Crystal	Theory	Remark	Formation energy E_f with respect to solid ruthenium and gaseous CH₄ and H₂ [eV]
Ru(cyclo[CCHCHCHCHCH]) adsorbed on Ru(10-11)	r²SCAN+rVV10//rev-vdW-DF2	the same calculation in rev-vdW-DF2 missed its lab check	5.88